* (101) surface of α-cristobalite SiO2 with 4.9 Si–H bonds per nm², reaction Si-H* + HfCp(NMe2)3 → Si-NMe2* + HfH(C5H5)(NMe2)2 (HfCp(NMe2)3 = (cyclopentadienyl)tris(dimethylamido)hafnium), lateral cell area: 1.63 nm²: r2SCAN+rVV10 d_Si-N (new bond, product state) 1.69 Å